Simulation summary

Q: What does r²SCAN+rVV10 give for a zinc-blende ZnTe (110)/cubic Y₂O₃ (110) stack?
A: The interface separation energy is 0.552 J m-2, the minimum distance across the interface d_min is 1.95 Å and the interfacial dipole energy is 1.65 eV.

Q: What does r²SCAN+rVV10 give for a triclinic HfZrO₄ (101) [baddeleyite (-101)]/β-BaO₂H₂ (001) stack?
A: The interface separation energy is 1.34 J m-2, the minimum distance across the interface d_min is 1.84 Å and the interfacial dipole energy is 2.12 eV.